DFT results

- Hf2ZrRu3Co3Al3 [Imm2, #44]: HISS ΔH_mix relative to HfRuCoAl (F-43m) and ZrRuCoAl (F-43m) 0.202 meV/atom
- HfZr2Ru3Co3Al3 [Imm2]: HISS ΔH_mix relative to HfRuCoAl (F-43m) and ZrRuCoAl (F-43m) 0.196 meV/atom